r2SCAN+rVV10 gives 4H-SiC(11-20) dosed from the pristine state to 3.7 adsorbed HF per nm² (simulation cell with a 1.07 nm² cross-section parallel to the surface) (remark: from a provisional projection) a mean H-C ICOHP for added H bonded to 1 C of -8.05 eV and an ICOBI_avg (H–C) for added H with 1 H–C bonds of 0.88.